First-principles data

formula; system; theory; remark; axial ⁶¹Ni hyperfine coupling b (A∥ = a + 2b) [MHz]
alpha-Al2O3; interstitial nickel atom, charge +2, spin 1, about S6 symmetry, nucleus: Ni with 6 O at 1.97 Å and 2 Al at 2.24 Å, part of the defect and with the most spin; r2SCAN on HSE06 geometries; "transition-metal guests' couplings missed their lab check; the orbital term is left out, and may be large"; 4.42